Q: What does r2SCAN give for W2Si3Ge [Amm2] (+2.4% uniaxial strain along [100], other dimensions held)?
A: The calculated band gap Eg is 0.00 eV.

Q: What does HSE06 give for hexagonal MnNiSi [P6₃/mmc]?
A: The calculated band gap Eg is 0.00 eV.

Task: estimate the HSE06 result for monoclinic C₂H₁₂B₂N₂ [P2₁/c].
Answer: calculated band gap Eg 7.61 eV

Q: What does HSE06+D3 give for tetragonal CHN (under 4 GPa pressure)?
A: The calculated band gap Eg is 7.67 eV.

Q: What does r2SCAN give for CdMg5Te6 [P3m1]?
A: The calculated band gap Eg is 2.26 eV.

Task: estimate the HISS result for tetragonal Mg₂RuCu [P4/mmm].
Answer: calculated band gap Eg 0.00 eV

Q: What does HSE06 give for TaNbVN3 [P3m1] (+1% biaxial strain in the (0001) plane)?
A: The calculated band gap Eg is 0.00 eV.

Q: What does DSH give for NaBaAgGeS4 [I-4] (on the lattice of NaBaAgSnS4)?
A: The calculated band gap Eg is 3.25 eV.

Task: estimate the PBEsol result for ZrTi2GeO8 [Cm].
Answer: calculated band gap Eg 2.62 eV

Q: What does PBEsol give for cubic VRe₂ [Fd3̄m]?
A: The calculated band gap Eg is 0.00 eV.

Task: estimate the PBEsol result for monoclinic Rh₂Co [C2/m].
Answer: calculated band gap Eg 0.00 eV

Q: What does DD-RSH-CAM give for W2MoSe6 [P-6m2] (at 1.5 GPa)?
A: The calculated band gap Eg is 1.38 eV.